Task: estimate the HSE result for the (010) surface of BaSn2Te3 (P-1) (thickness t = 14.0 Å).
Answer: computed minimum direct band gap 1.212 eV

Q: What does GGA-PBEsol give for an Au-on-Ti substitution in NiAs-type STi (1/18 substitution)?
A: The energy of substitution is 4.37 eV.

Task: estimate the HSE result for InGa2P3 (P-4m2).
Answer: computed largest gap near EF 2.052 eV and computed gap between the highest occupied and lowest unoccupied levels 2.052 eV

Task: estimate the HSE result for BaIrPdIn2 (P4/nmm).
Answer: DOS near EF (about ±0.4 eV) 0.457 states/eV per atom

Task: estimate the GGA-PBEsol result for Si substituting for Bi in Ti3Bi (Pm-3n) (1 in 8).
Answer: energy of substitution -1.43 eV

Q: What does GGA-PBEsol give for the (100) surface of Co4IrRh2 (C2/m) (thickness t = 8.5 Å)?
A: The DOS near EF (about ±0.2 eV) is 1.399 states/eV per atom, the spin polarization P close to the Fermi level is -30.27 % and the largest atomic spin magnetic moment is 1.885 μB.

Q: What does r²SCAN give for a Te-on-Ge substitution in chalcopyrite GeP2Zn (I-42d) (1/8 substitution)?
A: The energy of substitution is 3.00 eV.

Q: What does PET-OMat-S (machine-learned potential) give for the neutral Cd vacancy in CdPb2Te3 (P-3m1) (24-atom supercell, elemental reference states)?
A: The formation energy E_f is 1.46 eV.

Task: estimate the rMS-RPBEl result for the (100) surface of BiCaLi (Pnma) (thickness t = 7.7 Å).
Answer: computed minimum direct band gap 0.711 eV

Task: estimate the BEEF-vdW result for neutral Si on the Sn site (site 2 of 3) in Ge2Si3Sn3 (Pmm2) (supercell of 32 atoms).
Answer: computed gap between the highest occupied and lowest unoccupied levels 0.000 eV

Q: What does rMS-RPBEl give for neutral Pt on the Ir site in IrPt7 (Fm-3m) (in the iridium-rich limit, using a cell of 32 atoms) (remark: doubtful: it includes the strain energy of another functional's geometry)?
A: The formation energy E_f is -0.57 eV.

Task: estimate the r²SCAN result for the (110) surface of Hf2IrMn (P4/mmm) (thickness t = 4.5 Å).
Answer: net magnetic moment μ 0.65 μ_B/atom

Task: estimate the r²SCAN result for CoFeNi4 (Pmm2).
Answer: computed bandgap 0.00 eV

Task: estimate the r²SCAN result for the (11-20) surface of AuInPd2Sc4 (R-3m) (thickness t = 4.7 Å).
Answer: work function 3.62 eV

Task: estimate the MACE-MPA-0 (machine-learned potential) result for V2MoRu3 (P4/mmm).
Answer: volume 14.0 Å³ per atom

Task: estimate the vdW-DF2 result for the neutral O vacancy in BaBiO6Rh (P312) (supercell of 27 atoms).
Answer: net spin magnetic moment per cell 4 μB and largest atomic spin magnetic moment 0.806 μB

Task: estimate the GGA-PBEsol result for a neutral Ga interstitial in CrF6GaIn (C2) (supercell of 27 atoms).
Answer: net spin magnetic moment per cell 11 μB and largest atomic spin magnetic moment 3.159 μB

Q: What does r2SCAN+D3(BJ) give for Ga4SSeTe2 (Pm)?
A: The volume is 26.9 Å³ per atom.

Q: What does PBEsol+D3(BJ) give for Ag2BaGaGe (P4/nmm) (remark: doubtful: it includes the strain energy of another functional's geometry)?
A: The formation energy from the elements is -0.32 eV per atom.

Q: What does GAM give for the (010) surface of BaGe2Ru2 (Fddd) (thickness t = 13.1 Å)?
A: The DOS near EF (about ±0.2 eV) is 0.619 states/eV per atom.

Q: What does LDA give for the (010) surface of CdPbSnTe3 (Imm2) (thickness t = 9.4 Å) (remark: doubtful: it includes the strain energy of another functional's geometry)?
A: The surface energy per unit area is 0.31 J/m2.

Q: What does r²SCAN give for a Hf-on-Zr substitution (12-fold site) in Ni4Si4Zr3 (Immm) (1/9 substitution)?
A: The lattice parameter a is 3.851 Å, the lattice constant b is 6.367 Å, the cell parameter along the c axis is 12.67 Å, the average bond length at the dopant site (12 nearest neighbors) is 2.782 Å and the volumetric strain based on volume per atom is -0.249 %.

Task: estimate the mBEEF result for Sn substituting for Mg in MgSc3Au2 (Pmc21) (1 in 4).
Answer: DOS near EF (about ±0.4 eV) 0.638 states/eV per atom

Task: estimate the GGA-PBEsol result for the (110) surface of RuTi3 (Fm-3m) (thickness t = 8.8 Å).
Answer: surface energy per unit area 2.09 J/m2

Q: What does r2SCAN+rVV10 give for the (001) surface of O8Pb2TeU (P21/c) (thickness t = 11.9 Å)?
A: The surface energy per unit area is 0.83 J/m2.

Q: What does r2SCAN+SOC give for the (110) surface of Au3BiMg2 (P4/mmm) (thickness t = 4.7 Å) (remark: doubtful)?
A: The work function is 3.97 eV.

Task: estimate the HSE result for the (100) surface of Au3Ge2 (P-1) (thickness t = 9.8 Å) (remark: doubtful: it includes the strain energy of another functional's geometry).
Answer: surface energy per unit area 0.62 J/m2

Task: estimate the r²SCAN result for the (010) surface of La3Co2Ge4 (C2/m) (4.2 Å film).
Answer: work function 2.92 eV

Task: estimate the LDA result for Br6MnRb4 (R-3c).
Answer: largest atomic spin magnetic moment 4.790 μB

Q: What does MACE-MPA-0 (machine-learned potential) give for Ru2Cu3Al5 (C2/m)?
A: The isotropic shear modulus μ (Hill approximation) is 66.45 GPa, the Hill-averaged Young's modulus is 169.8 GPa, the ω_max(Γ) of the simulation cell is 338.4 cm^-1, the ν_VRH is 0.278, the vL (polycrystal) is 5.950 km/s and the transverse elastic wave velocity in the polycrystal is 3.302 km/s.

Task: estimate the r²SCAN result for LiMgNaSe4Zr (P2/m).
Answer: bulk modulus B0 46 GPa

Task: estimate the r²SCAN result for the (100) surface of In4GaNAs4 (I-4) (9.1 Å film).
Answer: mean nearest-neighbor separation 2.360 Å, slab thickness between the outermost nuclei 7.994 Å and shortest interatomic distance 2.165 Å